gas-phase reaction SbF2 → SbF + F by PBE0-D3(BJ) → Sb-F distance to the leaving ligand in the reactant 1.904 Å, total Wiberg-Mayer bond order to the leaving ligand 0.69, relaxed force constant of the bond that breaks 382 N/m, Bader charge on the leaving ligand in the reactant -0.71 e, electronic dissociation energy to unrelaxed fragments 438 kJ/mol